Simulation summary

Measurements on RhBi3 (Pnma) find a density of 11.34 g/cm³ (powder, 293 K, annealed at 250 C, immersion in CCl4). RhBi3 in Pnma, #62 was studied in r2SCAN+rVV10, where its theoretical density equals 11.21 g/cc, its energy relative to the most stable decomposition products equals 41 meV per atom, its cohesive energy equals 3.47 eV per atom and its Fermi-level density of states equals 0.53 per eV per atom.